DFT results

With PBE0@PBE, we obtain for a two-dimensional structure of WSSe [P-3m1, #164] (4 layers) an electron affinity of 2.97 eV.

Calculations on the (11-20) surface of ZrMgN₂ [R-3m, #166] (9.7 Å film) with rVV10 yield an electron affinity of 2.81 eV.

Calculations on a sheet of AlB3N2P2 [Cm] (1 layer) with PBEsol+D3 yield an electron affinity of 3.77 eV.

Calculations on the (110) surface of Si-I (13.6 Å film, hydrogen-capped) with SCAN yield an electron affinity of 3.68 eV.

Calculations on the (10-10) surface of PbCdTe2 [R-3m] (5.2 Å film) with DFT (PBEsol) yield an electron affinity of 4.00 eV.

With revPBE, we obtain for the (100) surface of Zn₂CdS₂Se [Imm2, #44] (8.0 Å film) an electron affinity of 3.50 eV.

Calculations on the (11-20) surface of ordered Ga₀.₅Al₀.₅P₀.₇₅As₀.₂₅ [R3m, #160] (9.8 Å film) with DFT (PBE) yield an electron affinity of 4.43 eV.

Calculations on a neutral vacant Se site (site 3 of 3) in a sheet of ordered As₂S₁.₅Se₁.₅ (30-atom cell) with DFT (PBE) (remark: doubtful) yield an electron affinity of 4.22 eV.